Cl/Cu(100) (single adatom) / r2SCAN+rVV10 (remark: this method missed its lab check on barriers) / Ea for hopping along the fast-diffusion direction: 0.121 eV